Relaxed structures from a DFT study of interstitial N at the (011) twin boundary in MnP-type NiSi

They can include metastable forms and reference structures, such as a clean host or a free molecule. Learned potentials proposed many of the starting structures, and made any amorphous part.

A periodic cell (NNi80Si80), relaxed in r2SCAN with the first 24 atoms held:
161
Lattice="5.111 6.4961 0 -5.111 6.4961 0 0 0 28.746" pbc="T T T"
Ni 1.278 2.086 0
Ni -1.278 2.733 0
Ni -1.278 5.334 0
Ni 3.833 5.334 0
Ni -3.833 5.981 0
Ni 1.278 5.981 0
Ni 1.278 8.582 0
Ni -1.278 9.229 0
Si -0.401 0.762 0.951
Si 0.401 4.01 0.951
Si -0.401 7.258 0.951
Si 0.401 10.507 0.951
Si -2.846 5.54 1.96
Si 2.265 5.54 1.96
Si -2.265 8.788 1.96
Si 2.846 8.788 1.96
Si -0.291 2.292 26.787
Si 0.291 5.54 26.787
Si -0.291 8.788 26.787
Si 0.291 12.036 26.787
Si -2.956 4.011 27.796
Si 2.155 4.01 27.796
Si -2.155 7.258 27.796
Si 2.956 7.258 27.796
Ni -1.216 4.215 2.673
Ni -3.895 7.464 2.673
Ni 1.217 7.464 2.675
Ni -1.217 10.711 2.671
Ni 1.317 3.668 3.063
Ni -1.317 6.915 3.061
Ni 3.795 6.915 3.062
Ni 1.316 10.164 3.063
Si -0.347 2.35 3.828
Si 0.348 5.599 3.826
Si -0.348 8.845 3.828
Si 0.347 12.095 3.827
Si -2.185 4.006 4.773
Si 2.927 4.008 4.772
Si -2.924 7.256 4.773
Si 2.187 7.256 4.774
Ni 1.241 2.711 5.565
Ni -1.24 5.958 5.56
Ni 3.872 5.96 5.565
Ni 1.24 9.207 5.564
Ni -1.317 2.125 5.905
Ni -3.793 5.373 5.902
Ni 1.319 5.373 5.902
Ni -1.318 8.622 5.905
Si 0.365 0.827 6.676
Si -0.366 4.076 6.672
Si 0.362 7.322 6.674
Si -0.366 10.571 6.674
Si -2.192 5.721 7.636
Si 2.924 5.716 7.641
Si -2.916 8.964 7.639
Si 2.193 8.959 7.637
Ni 1.239 4.416 8.4
Ni -1.236 7.672 8.413
Ni 3.875 7.665 8.413
Ni 1.24 10.908 8.4
Ni -1.317 3.832 8.747
Ni 1.32 7.078 8.748
Ni -3.792 7.08 8.75
Ni -1.311 10.33 8.752
Si 0.369 2.535 9.535
Si -0.364 5.786 9.522
Si 0.37 9.027 9.548
Si -0.357 12.276 9.541
Si -2.912 4.181 10.48
Si 2.197 4.185 10.484
Si -2.203 7.443 10.492
Si 2.906 7.423 10.491
Ni -1.248 2.863 11.244
Ni -3.862 6.126 11.269
Ni 1.231 6.123 11.259
Ni -1.238 9.368 11.26
Ni 1.323 2.316 11.631
Ni -1.344 5.557 11.59
Ni 3.779 5.55 11.613
Ni 1.337 8.804 11.645
Si 0.266 4.249 12.337
Si 0.354 10.748 12.326
Si -0.307 0.99 12.369
Si -0.302 7.471 12.393
Si -2.183 8.999 13.339
Si -2.905 5.809 13.393
Si 2.151 5.793 13.372
Si 2.969 9.014 13.385
Ni -1.205 10.969 14.017
Ni 1.218 3.802 14.271
Ni 3.852 7.074 14.338
Ni -3.815 7.715 14.349
Ni 1.268 7.698 14.342
Ni 1.305 10.321 14.328
Ni -1.3 4.446 14.378
Ni -1.277 7.148 14.407
Si -0.391 2.504 15.325
Si 0.393 5.768 15.282
Si -0.381 9.106 15.339
Si 0.383 12.292 15.289
N -1.408 10.453 16.001
Si -2.874 4.139 16.329
Si 2.015 4.091 16.344
Si 2.888 7.35 16.335
Si -2.277 7.344 16.387
Ni -1.214 5.42 17.094
Ni 1.237 8.697 17.087
Ni 1.188 2.162 17.167
Ni 3.908 5.433 17.253
Ni -1.32 2.75 17.447
Ni 1.337 5.984 17.435
Ni -3.815 5.988 17.451
Ni -1.307 9.144 17.57
Si -0.332 7.272 18.249
Si -0.385 0.81 18.278
Si 0.33 4.066 18.286
Si 0.408 10.531 18.311
Si -2.202 5.674 19.186
Si -2.919 8.932 19.232
Si 2.207 8.911 19.196
Si 2.902 5.691 19.253
Ni -1.247 3.733 20.003
Ni -3.872 6.984 19.994
Ni 1.231 6.984 20.004
Ni -1.238 10.249 20.002
Ni -1.318 7.557 20.342
Ni 1.307 4.319 20.361
Ni 3.786 7.571 20.369
Ni 1.334 10.807 20.377
Si 0.354 2.373 21.118
Si -0.368 5.622 21.11
Si 0.351 8.868 21.104
Si -0.351 12.123 21.119
Si -2.18 4.01 22.089
Si 2.924 4.017 22.078
Si -2.92 7.259 22.071
Si 2.184 7.26 22.087
Ni -1.24 2.059 22.861
Ni -3.868 5.314 22.86
Ni 1.237 5.313 22.856
Ni -1.241 8.562 22.854
Ni 1.316 2.656 23.18
Ni -1.314 5.907 23.181
Ni 3.798 5.907 23.187
Ni 1.31 9.158 23.175
Si 0.376 0.707 23.976
Si -0.37 3.955 23.975
Si 0.371 7.207 23.974
Si -0.374 10.453 23.974
Si -2.898 5.585 24.928
Si 2.211 5.584 24.926
Si -2.212 8.832 24.925
Si 2.896 8.832 24.925
Ni 1.24 3.657 25.684
Ni -1.238 6.906 25.684
Ni 3.872 6.906 25.682
Ni 1.238 10.154 25.683
Ni -1.337 4.207 26.072
Ni -3.773 7.456 26.076
Ni 1.336 7.456 26.074
Ni -1.337 10.704 26.073

A periodic cell (NNi80Si80), relaxed in r2SCAN with the first 24 atoms held:
161
Lattice="5.111 6.4961 0 -5.111 6.4961 0 0 0 28.746" pbc="T T T"
Ni 1.278 2.086 0
Ni -1.278 2.733 0
Ni -1.278 5.334 0
Ni 3.833 5.334 0
Ni -3.833 5.981 0
Ni 1.278 5.981 0
Ni 1.278 8.582 0
Ni -1.278 9.229 0
Si -0.401 0.762 0.951
Si 0.401 4.01 0.951
Si -0.401 7.258 0.951
Si 0.401 10.507 0.951
Si -2.846 5.54 1.96
Si 2.265 5.54 1.96
Si -2.265 8.788 1.96
Si 2.846 8.788 1.96
Si -0.291 2.292 26.787
Si 0.291 5.54 26.787
Si -0.291 8.788 26.787
Si 0.291 12.036 26.787
Si -2.956 4.011 27.796
Si 2.155 4.01 27.796
Si -2.155 7.258 27.796
Si 2.956 7.258 27.796
Ni -1.22 4.205 2.677
Ni -3.891 7.46 2.682
Ni 1.215 7.458 2.675
Ni -1.22 10.701 2.684
Ni 1.314 3.659 3.072
Ni -1.321 6.909 3.068
Ni 3.795 6.906 3.061
Ni 1.316 10.151 3.067
Si -0.344 2.333 3.831
Si 0.335 5.589 3.821
Si -0.339 8.829 3.84
Si 0.355 12.085 3.817
Si 2.922 3.949 4.782
Si -2.183 3.96 4.778
Si -2.928 7.219 4.787
Si 2.177 7.203 4.775
Ni 3.875 5.911 5.531
Ni 1.231 2.662 5.593
Ni -1.246 5.913 5.581
Ni 1.254 9.152 5.591
Ni -1.321 2.054 5.902
Ni -3.779 5.329 5.897
Ni 1.296 5.315 5.884
Ni -1.309 8.554 5.91
Si -0.344 10.526 6.632
Si 0.348 0.757 6.702
Si -0.411 4.018 6.676
Si 0.378 7.26 6.713
Si 2.92 5.644 7.587
Si -2.208 5.669 7.665
Si -2.921 8.866 7.656
Si 2.231 8.878 7.666
Ni 1.209 4.332 8.335
Ni -1.226 7.594 8.449
Ni 1.241 10.829 8.43
Ni 3.87 7.542 8.506
Ni -1.274 10.205 8.605
Ni -1.33 3.793 8.794
Ni -3.825 7.014 8.793
Ni 1.369 6.968 8.797
Si 0.359 2.484 9.56
Si -0.373 5.746 9.587
Si 0.433 8.917 9.554
Si -0.356 12.188 9.642
Si -2.946 4.231 10.536
Si 1.93 4.329 10.457
Si -2.22 7.439 10.518
N -1.476 11.047 10.453
Si 2.867 7.545 10.598
Ni -1.24 2.964 11.326
Ni -1.2 9.335 11.294
Ni -3.883 6.163 11.35
Ni 1.182 6.23 11.378
Ni 1.392 2.439 11.654
Ni -1.365 5.607 11.692
Ni 1.302 8.907 11.736
Ni 3.789 5.831 11.973
Si -0.349 7.549 12.445
Si -0.209 1.166 12.483
Si 0.275 4.319 12.463
Si 0.282 10.829 12.504
Si -2.153 9.067 13.45
Si 2.952 9.087 13.449
Si -2.941 5.831 13.471
Si 2.107 5.83 13.498
Ni 1.28 3.846 14.399
Ni -1.279 4.503 14.438
Ni -1.286 7.116 14.417
Ni 3.833 7.093 14.374
Ni 1.276 7.754 14.446
Ni 1.283 10.33 14.422
Ni -1.28 10.989 14.402
Ni -3.828 7.747 14.451
Si -0.401 2.563 15.351
Si 0.389 5.824 15.373
Si -0.416 9.069 15.37
Si 0.398 12.306 15.357
Si 2.849 7.502 16.348
Si -2.846 4.264 16.376
Si 2.262 4.253 16.366
Si -2.249 7.51 16.389
Ni 1.215 2.33 17.094
Ni -1.214 5.576 17.106
Ni 3.891 5.581 17.085
Ni 1.221 8.836 17.08
Ni -1.316 2.878 17.466
Ni -3.797 6.135 17.473
Ni 1.32 6.131 17.478
Ni -1.318 9.383 17.49
Si -0.352 0.95 18.242
Si 0.351 4.194 18.244
Si -0.342 7.45 18.247
Si 0.35 10.699 18.245
Si -2.188 5.789 19.196
Si 2.926 5.785 19.191
Si -2.928 9.035 19.195
Si 2.186 9.034 19.184
Ni -1.242 3.836 19.982
Ni -3.872 7.084 19.984
Ni 1.242 7.084 19.984
Ni -1.24 10.332 19.986
Ni 1.316 4.421 20.325
Ni -1.317 7.67 20.325
Ni 3.792 7.668 20.322
Ni 1.318 10.915 20.325
Si 0.361 2.472 21.096
Si -0.363 5.721 21.098
Si 0.366 8.967 21.096
Si -0.364 12.216 21.097
Si -2.191 4.077 22.061
Si 2.92 4.076 22.062
Si -2.92 7.325 22.062
Si 2.192 7.323 22.062
Ni -1.238 2.128 22.834
Ni -3.873 5.376 22.834
Ni 1.238 5.375 22.836
Ni -1.237 8.623 22.833
Ni 1.314 2.712 23.173
Ni -1.315 5.96 23.173
Ni 3.796 5.961 23.174
Ni 1.315 9.209 23.173
Si 0.369 0.762 23.968
Si -0.371 4.009 23.968
Si 0.37 7.258 23.968
Si -0.37 10.505 23.967
Si -2.902 5.598 24.914
Si 2.209 5.599 24.915
Si -2.209 8.846 24.912
Si 2.902 8.846 24.913
Ni 1.239 3.668 25.68
Ni -1.239 6.916 25.682
Ni 3.872 6.916 25.682
Ni 1.239 10.164 25.681
Ni -1.338 4.215 26.07
Ni -3.773 7.464 26.07
Ni 1.338 7.464 26.07
Ni -1.338 10.711 26.069

A periodic cell (NNi80Si80), relaxed in r2SCAN with the first 24 atoms held:
161
Lattice="5.111 6.4961 0 -5.111 6.4961 0 0 0 28.746" pbc="T T T"
Ni 1.278 2.086 0
Ni -1.278 2.733 0
Ni -1.278 5.334 0
Ni 3.833 5.334 0
Ni -3.833 5.981 0
Ni 1.278 5.981 0
Ni 1.278 8.582 0
Ni -1.278 9.229 0
Si -0.401 0.762 0.951
Si 0.401 4.01 0.951
Si -0.401 7.258 0.951
Si 0.401 10.507 0.951
Si -2.846 5.54 1.96
Si 2.265 5.54 1.96
Si -2.265 8.788 1.96
Si 2.846 8.788 1.96
Si -0.291 2.292 26.787
Si 0.291 5.54 26.787
Si -0.291 8.788 26.787
Si 0.291 12.036 26.787
Si -2.956 4.011 27.796
Si 2.155 4.01 27.796
Si -2.155 7.258 27.796
Si 2.956 7.258 27.796
Ni -1.219 4.206 2.672
Ni -3.893 7.455 2.675
Ni 1.218 7.455 2.673
Ni -1.218 10.703 2.672
Ni 1.314 3.656 3.064
Ni -1.317 6.904 3.066
Ni 3.795 6.903 3.058
Ni 1.317 10.154 3.062
Si -0.348 2.334 3.824
Si 0.343 5.583 3.822
Si -0.343 8.832 3.817
Si 0.343 12.079 3.821
Si -2.182 3.961 4.771
Si 2.926 3.951 4.77
Si -2.931 7.203 4.774
Si 2.192 7.207 4.769
Ni 1.235 2.657 5.56
Ni -1.245 5.905 5.567
Ni 3.869 5.9 5.561
Ni 1.245 9.159 5.56
Ni -1.319 2.074 5.902
Ni -3.801 5.311 5.895
Ni 1.319 5.309 5.89
Ni -1.317 8.56 5.883
Si 0.379 7.267 6.645
Si 0.352 0.765 6.664
Si -0.361 4.014 6.679
Si -0.367 10.5 6.667
Si -2.217 5.614 7.633
Si 2.927 5.616 7.632
Si -2.925 8.856 7.624
Si 2.192 8.877 7.638
Ni -1.23 7.574 8.344
Ni 1.262 4.303 8.402
Ni 3.864 7.566 8.414
Ni 1.218 10.799 8.416
Ni -1.319 3.716 8.745
Ni -3.823 6.976 8.733
Ni 1.343 6.993 8.723
Ni -1.318 10.204 8.746
Si -0.324 5.692 9.4
Si -0.409 12.165 9.534
Si 0.371 2.424 9.551
Si 0.347 8.897 9.573
Si -2.202 7.282 10.416
Si -2.955 4.01 10.5
Si 2.235 4.028 10.507
Si 2.887 7.321 10.504
Ni -3.925 5.993 11.21
Ni -1.235 2.734 11.281
Ni -1.283 5.351 11.312
Ni 1.249 5.976 11.276
Ni -1.249 9.153 11.352
Ni 1.375 2.121 11.629
Ni 3.75 5.442 11.657
Ni 1.292 8.664 11.693
Si 0.33 4.072 12.335
Si -0.328 0.888 12.384
Si -0.337 7.218 12.442
Si 0.288 10.613 12.375
N -1.46 5.855 13.192
Si -3.18 5.847 13.353
Si 2.133 5.758 13.408
Si 2.969 9.025 13.424
Si -2.193 9.038 13.47
Ni 1.256 3.84 14.391
Ni 3.825 7.057 14.389
Ni 1.279 7.681 14.359
Ni 1.293 10.336 14.364
Ni -1.281 10.955 14.373
Ni -3.838 7.708 14.472
Ni -1.261 4.42 14.553
Ni -1.252 7.175 14.565
Si -0.413 2.515 15.38
Si 0.465 5.789 15.433
Si -0.367 9.08 15.388
Si 0.383 12.266 15.38
Si -2.847 4.249 16.362
Si 2.28 4.232 16.359
Si 2.836 7.486 16.36
Si -2.261 7.532 16.453
Ni 1.197 2.332 17.118
Ni -1.214 5.588 17.097
Ni 3.89 5.571 17.121
Ni 1.23 8.828 17.127
Ni -1.327 2.872 17.499
Ni -3.807 6.128 17.483
Ni 1.338 6.124 17.526
Ni -1.308 9.392 17.51
Si -0.359 0.944 18.26
Si 0.342 4.195 18.255
Si -0.339 7.447 18.263
Si 0.361 10.698 18.266
Si -2.188 5.789 19.193
Si 2.937 5.789 19.221
Si -2.928 9.042 19.213
Si 2.188 9.037 19.218
Ni -1.24 3.84 20
Ni -3.868 7.088 19.997
Ni 1.242 7.086 20.007
Ni -1.236 10.331 20.002
Ni 1.316 4.429 20.333
Ni -1.317 7.672 20.338
Ni 3.797 7.676 20.341
Ni 1.323 10.923 20.342
Si 0.367 2.479 21.108
Si -0.369 5.723 21.106
Si 0.367 8.971 21.112
Si -0.362 12.221 21.111
Si -2.19 4.08 22.076
Si 2.918 4.081 22.072
Si -2.92 7.33 22.073
Si 2.196 7.33 22.078
Ni -1.234 2.132 22.845
Ni -3.872 5.38 22.843
Ni 1.238 5.381 22.84
Ni -1.237 8.629 22.841
Ni 1.316 2.717 23.185
Ni -1.315 5.966 23.181
Ni 3.797 5.963 23.186
Ni 1.317 9.213 23.187
Si 0.371 0.765 23.976
Si -0.369 4.015 23.975
Si 0.369 7.262 23.974
Si -0.369 10.508 23.975
Si -2.901 5.599 24.92
Si 2.208 5.6 24.919
Si -2.208 8.847 24.919
Si 2.904 8.848 24.921
Ni 1.239 3.669 25.685
Ni -1.238 6.917 25.685
Ni 3.872 6.917 25.685
Ni 1.24 10.165 25.686
Ni -1.338 4.216 26.076
Ni -3.771 7.464 26.076
Ni 1.338 7.464 26.074
Ni -1.339 10.713 26.073

A periodic cell (NNi80Si80), relaxed in r2SCAN with the first 24 atoms held:
161
Lattice="5.111 6.4961 0 -5.111 6.4961 0 0 0 28.746" pbc="T T T"
Ni 1.278 2.086 0
Ni -1.278 2.733 0
Ni -1.278 5.334 0
Ni 3.833 5.334 0
Ni -3.833 5.981 0
Ni 1.278 5.981 0
Ni 1.278 8.582 0
Ni -1.278 9.229 0
Si -0.401 0.762 0.951
Si 0.401 4.01 0.951
Si -0.401 7.258 0.951
Si 0.401 10.507 0.951
Si -2.846 5.54 1.96
Si 2.265 5.54 1.96
Si -2.265 8.788 1.96
Si 2.846 8.788 1.96
Si -0.291 2.292 26.787
Si 0.291 5.54 26.787
Si -0.291 8.788 26.787
Si 0.291 12.036 26.787
Si -2.956 4.011 27.796
Si 2.155 4.01 27.796
Si -2.155 7.258 27.796
Si 2.956 7.258 27.796
Ni -1.22 4.211 2.679
Ni -3.896 7.468 2.683
Ni 1.214 7.468 2.677
Ni -1.22 10.707 2.682
Ni 1.313 3.67 3.073
Ni -1.323 6.921 3.066
Ni 3.793 6.919 3.063
Ni 1.312 10.161 3.066
Si 0.336 5.606 3.826
Si 0.348 12.097 3.827
Si -0.348 2.348 3.852
Si -0.352 8.843 3.852
Si -2.191 4.009 4.781
Si 2.922 4.008 4.786
Si -2.932 7.271 4.787
Si 2.188 7.263 4.779
Ni 1.235 2.716 5.601
Ni -1.254 5.97 5.579
Ni 3.878 5.969 5.561
Ni 1.241 9.202 5.584
Ni -1.318 2.129 5.945
Ni -3.792 5.38 5.908
Ni 1.313 5.388 5.883
Ni -1.328 8.625 5.946
Si 0.36 0.819 6.718
Si -0.383 4.099 6.674
Si 0.35 7.314 6.706
Si -0.356 10.581 6.656
Si 2.946 5.726 7.63
Si -2.223 5.728 7.663
Si 2.175 8.932 7.672
Si -2.943 8.957 7.696
Ni 1.236 4.463 8.322
Ni 1.22 10.887 8.425
Ni 3.869 7.648 8.494
Ni -1.256 7.65 8.477
Ni -1.29 10.294 8.725
Ni -1.356 3.833 8.75
Ni 1.318 7.04 8.776
Ni -3.809 7.092 8.817
Si 0.331 2.592 9.515
Si -0.371 5.747 9.586
Si 0.367 8.98 9.594
Si -0.342 12.252 9.619
Si 2.471 4.339 10.404
Si -2.98 4.176 10.515
Si 2.869 7.408 10.548
Si -2.179 7.308 10.569
N 1.188 3.265 10.897
Ni -1.467 2.823 11.336
Ni -3.899 6.054 11.347
Ni 1.262 6.098 11.307
Ni -1.144 9.241 11.372
Ni -1.31 5.445 11.705
Ni 1.275 8.781 11.714
Ni 3.774 5.564 11.785
Ni -3.447 8.411 12.147
Si 0.285 3.969 12.285
Si -0.332 1.051 12.392
Si -0.267 7.357 12.463
Si 0.285 10.699 12.466
Si 2.12 5.652 13.418
Si -2.936 5.71 13.455
Si 2.926 8.936 13.456
Si -1.988 8.943 13.626
Ni 1.285 3.688 14.314
Ni 3.834 6.935 14.34
Ni 1.29 10.211 14.404
Ni -1.3 4.341 14.466
Ni -1.222 6.916 14.455
Ni -3.772 7.597 14.518
Ni 1.301 7.568 14.452
Ni -1.256 10.875 14.496
Si -0.383 2.405 15.328
Si 0.432 5.613 15.35
Si -0.331 8.918 15.419
Si 0.42 12.186 15.368
Si 2.264 4.103 16.336
Si 2.868 7.354 16.333
Si -2.836 4.135 16.367
Si -2.246 7.381 16.39
Ni 1.224 2.19 17.102
Ni 3.9 5.437 17.09
Ni -1.201 5.463 17.086
Ni 1.256 8.694 17.113
Ni -1.304 2.746 17.452
Ni -3.785 6 17.494
Ni 1.336 5.992 17.466
Ni -1.303 9.255 17.495
Si -0.349 0.817 18.238
Si 0.351 4.069 18.227
Si -0.323 7.32 18.245
Si 0.362 10.569 18.251
Si -2.17 5.692 19.19
Si 2.937 5.687 19.187
Si -2.917 8.935 19.195
Si 2.21 8.94 19.198
Ni -1.227 3.745 19.988
Ni -3.86 6.989 19.991
Ni 1.257 6.989 19.988
Ni -1.233 10.237 19.991
Ni 1.324 4.333 20.308
Ni -1.304 7.581 20.321
Ni 3.804 7.577 20.321
Ni 1.33 10.83 20.324
Si 0.373 2.386 21.091
Si -0.352 5.635 21.092
Si 0.375 8.883 21.091
Si -0.356 12.127 21.094
Si -2.183 4.025 22.063
Si 2.922 4.025 22.061
Si -2.912 7.274 22.064
Si 2.203 7.272 22.064
Ni -1.231 2.079 22.834
Ni -3.864 5.326 22.834
Ni 1.245 5.328 22.831
Ni -1.232 8.575 22.831
Ni 1.319 2.667 23.169
Ni -1.307 5.916 23.168
Ni 3.803 5.914 23.17
Ni 1.321 9.163 23.168
Si 0.374 0.719 23.965
Si -0.362 3.968 23.965
Si 0.374 7.216 23.964
Si -0.364 10.462 23.963
Si -2.898 5.585 24.913
Si 2.212 5.585 24.913
Si -2.207 8.832 24.911
Si 2.904 8.833 24.913
Ni 1.242 3.656 25.68
Ni -1.237 6.906 25.68
Ni 3.873 6.906 25.68
Ni 1.242 10.153 25.679
Ni -1.335 4.208 26.064
Ni -3.772 7.456 26.066
Ni 1.338 7.456 26.066
Ni -1.335 10.704 26.063

A periodic cell (NNi80Si80), relaxed in r2SCAN with the first 24 atoms held:
161
Lattice="5.111 6.4961 0 -5.111 6.4961 0 0 0 28.746" pbc="T T T"
Ni 1.278 2.086 0
Ni -1.278 2.733 0
Ni -1.278 5.334 0
Ni 3.833 5.334 0
Ni -3.833 5.981 0
Ni 1.278 5.981 0
Ni 1.278 8.582 0
Ni -1.278 9.229 0
Si -0.401 0.762 0.951
Si 0.401 4.01 0.951
Si -0.401 7.258 0.951
Si 0.401 10.507 0.951
Si -2.846 5.54 1.96
Si 2.265 5.54 1.96
Si -2.265 8.788 1.96
Si 2.846 8.788 1.96
Si -0.291 2.292 26.787
Si 0.291 5.54 26.787
Si -0.291 8.788 26.787
Si 0.291 12.036 26.787
Si -2.956 4.011 27.796
Si 2.155 4.01 27.796
Si -2.155 7.258 27.796
Si 2.956 7.258 27.796
Ni -1.219 4.204 2.683
Ni -3.891 7.453 2.68
Ni 1.22 7.452 2.681
Ni -1.219 10.701 2.681
Ni 1.316 3.653 3.066
Ni -1.315 6.9 3.066
Ni 3.796 6.901 3.067
Ni 1.316 10.149 3.066
Si -0.344 2.33 3.829
Si 0.346 5.579 3.83
Si -0.344 8.827 3.827
Si 0.344 12.075 3.829
Si -2.184 3.945 4.779
Si 2.926 3.949 4.78
Si -2.924 7.192 4.778
Si 2.189 7.194 4.779
Ni 1.244 2.644 5.571
Ni -1.242 5.891 5.572
Ni 3.872 5.896 5.581
Ni 1.244 9.14 5.571
Ni -1.313 2.055 5.907
Ni -3.794 5.3 5.902
Ni 1.319 5.302 5.908
Ni -1.315 8.55 5.903
Si 0.371 0.753 6.676
Si -0.358 3.999 6.68
Si 0.366 7.248 6.67
Si -0.36 10.492 6.676
Si -2.199 5.594 7.643
Si -2.914 8.849 7.644
Si 2.195 8.848 7.646
Si 2.924 5.593 7.651
Ni 1.246 4.299 8.424
Ni -1.237 7.539 8.402
Ni 3.874 7.536 8.407
Ni 1.235 10.791 8.422
Ni 1.316 6.955 8.747
Ni -1.314 3.701 8.751
Ni -3.795 6.956 8.756
Ni -1.311 10.201 8.751
Si 0.374 2.407 9.531
Si -0.366 5.65 9.522
Si 0.358 8.895 9.538
Si -0.359 12.142 9.564
Si -2.922 3.999 10.496
Si 2.226 4.025 10.502
Si -2.188 7.26 10.488
Si 2.9 7.261 10.482
Ni -1.238 2.703 11.244
Ni -3.846 5.932 11.283
Ni 1.232 5.942 11.257
Ni -1.229 9.201 11.279
Ni 1.367 2.14 11.611
Ni -1.329 5.359 11.6
Ni 1.317 8.618 11.625
Ni 3.791 5.397 11.668
Si -0.291 0.839 12.281
Si 0.299 4.047 12.38
Si -0.344 7.296 12.351
Si 0.297 10.544 12.445
Si 2.929 8.85 13.344
Si -2.897 5.547 13.378
Si 2.127 5.513 13.351
Si -2.142 8.873 13.397
Ni -3.817 7.493 14.134
Ni 3.821 6.763 14.166
Ni 1.262 7.496 14.161
Ni -1.258 4.253 14.312
Ni 1.267 3.645 14.405
Ni -1.269 6.91 14.377
Ni 1.31 10.12 14.435
Ni -1.272 10.763 14.382
Si -0.346 2.249 15.055
Si 0.366 5.614 15.324
Si -0.386 8.859 15.33
Si 0.424 12.141 15.284
Si 2.523 7.24 16.049
Si -2.263 7.41 16.319
Si 2.238 4.115 16.361
Si -2.843 4.221 16.37
N -1.157 1.689 16.496
Ni 3.872 5.442 17
Ni -1.2 5.534 17.092
Ni 1.157 8.816 17.113
Ni 1.368 2.249 17.258
Ni -3.799 6.088 17.43
Ni -1.286 9.3 17.45
Ni 1.312 6.05 17.472
Ni -1.464 3.038 17.775
Si -0.39 0.936 18.008
Si -0.34 7.39 18.235
Si 0.32 10.685 18.229
Si 0.374 4.135 18.289
Si 2.954 5.815 19.116
Si -2.197 5.788 19.178
Si -2.877 9.071 19.254
Si 2.085 9.066 19.271
Ni -3.873 7.109 19.949
Ni 1.241 7.069 19.992
Ni -1.224 10.381 19.993
Ni -1.27 3.884 20.062
Ni 3.8 7.734 20.148
Ni 1.335 4.458 20.347
Ni -1.31 7.683 20.317
Ni 1.281 10.965 20.332
Si 0.356 2.495 21.068
Si -0.376 5.739 21.112
Si 0.353 8.988 21.11
Si -0.392 12.307 21.074
Si -2.922 7.345 22.033
Si 2.236 7.35 22.023
Si -2.213 4.123 22.096
Si 2.935 4.115 22.07
Ni -1.236 2.167 22.82
Ni -3.895 5.419 22.829
Ni 1.246 5.418 22.821
Ni -1.242 8.645 22.829
Ni 1.312 2.737 23.151
Ni -1.321 5.999 23.19
Ni 3.795 5.991 23.175
Ni 1.314 9.228 23.175
Si 0.364 0.797 23.963
Si -0.36 4.047 23.965
Si 0.374 7.282 23.968
Si -0.371 10.529 23.971
Si -2.912 5.61 24.911
Si 2.209 5.607 24.908
Si -2.211 8.851 24.907
Si 2.906 8.854 24.906
Ni 1.238 3.673 25.678
Ni -1.24 6.921 25.684
Ni 3.873 6.924 25.682
Ni 1.239 10.169 25.682
Ni -1.339 4.22 26.069
Ni -3.773 7.47 26.068
Ni 1.34 7.469 26.069
Ni -1.341 10.714 26.074
